{"compound": "Zr5Al", "space_group": "Cmmm", "method": "EAM (force field)", "volume [A^3/atom]": 22.7}
{"compound": "Pb2CdI6", "space_group": "P-31m", "method": "r2SCAN+D3(BJ)", "min. optical phonon freq. at Γ (imag. as negative) [cm^-1]": 17.41}